Within DFT (r2SCAN), monoclinic CaRuO₄F [C2/m] is found to have an electron DOS mass m_de of 3.7 mₑ, a N_C (300 K) of 1.8e+20 cm^-3, a ΔE to next CB (same spin) of 0.35 eV, a hole effective mass of 48 mₑ, a valence-band density-of-states effective mass of 24 mₑ and an effective density of states for holes at T = 300 K of 2.9e+21 cm^-3.